Task: estimate the DFT (LDA) result for Cr2TiO4 (Fddd, no. 70).
Answer: largest spin moment on one atom 3.652 μB

Q: What does DFT (PBEsol) give for the (10-10) surface of IrZnGa (P-62m) (20.5 Å film)?
A: The surface energy is 1.59 J/m2.

Task: estimate the B3LYP result for O substituting for F in SrHF (P4/nmm) (1 in 8).
Answer: computed widest gap near the Fermi level 3.434 eV, computed gap between filled and empty levels 0.738 eV, net spin moment of the cell 1 μB and largest spin moment on one atom 0.408 μB

Q: What does r2SCAN+SOC give for Ba on the Cs site (site 2 of 2) in Cs3H2F (Immm, no. 71) (on 1 of 27 sublattice sites) (remark: doubtful)?
A: The substitution energy is 0.14 eV.